[DFT-PBEsol] FePd3Ni4 (#139): total magnetic moment per atom = 0.8 μ_B/atom
[r2SCAN+SOC] Ir2AuZn3 (#123) (remark: doubtful: it includes the strain energy of another functional's geometry): E_form = -0.2 eV/atom
[SG4] Th2Ge, slab model of the (101) surface, ca. 12 Å thick: density of states within about 0.2 eV of the Fermi energy = 1.011 states/eV per atom
[DFT-r2SCAN] InGa3Al4P8 (R3m), Ge substituting for Al (site 2 of 4), 1 in 12 (remark: doubtful): total spin magnetic moment of the cell = 0.250 μB, largest local spin magnetic moment μ_spin = 0.041 μB
[DFT-PBEsol] Ba2MgGa7 (#115): bulk modulus B_0 = 51 GPa
[PET-MAD-S 1.6 (machine-learned potential)] Sn4Ge5Si7 (#8), P_Si (site 1 of 7), on 1 of 14 sublattice sites: substitution energy E_sub = 0.0 eV
[TPSS] ZrRh6Ge4 (#187): density of states within about 0.4 eV of the Fermi energy = 0.478 states/eV per atom
[DFT-r2SCAN] ZrCoSi (P4/nmm): E_form = -0.8 eV/atom
[DFT-r2SCAN] CaCdPH (P63mc), neutral H vacancy, 32-atom cell, from the pure elements: defect formation energy = 0.8 eV
[DFT-PBEsol] Mo12Ir2PtAl (#25), neutral Ir_Mo (next to 3 Ir, 10 Mo and 1 Pt), 32-atom supercell, elemental reference states: defect formation energy = -0.1 eV
[r2SCAN+SOC] CaMgSn (#129), As_Sn, on 1 of 8 sublattice sites (remark: doubtful: it includes the strain energy of another functional's geometry): substitution energy E_sub = -0.5 eV
[DFT-PBEsol] ScNiP (#62), (001) face, film thickness 7.0 Å: work function = 3.0 eV
[DFT-HSE06] In2Al6AsSb7 (#156), neutral V_Sb (site 5 of 7), supercell of 48 atoms: computed HOMO-LUMO gap = 0.000 eV
[LAK] TiNH (#129): density of states within about 0.4 eV of the Fermi energy = 0.187 states/eV per atom
[DFT-PBEsol] MnPd5 (Amm2), neutral Pd vacancy (site 1 of 3), 36-atom cell: mean outward relaxation of the nearest neighbours around the defect = -0.041 Å, max. displacement of host atoms = 0.092 Å
[BEEF-vdW] Hf2ZrTiSe8 (C2/m) (remark: doubtful: it includes the strain energy of another functional's geometry): E_form = -1.2 eV/atom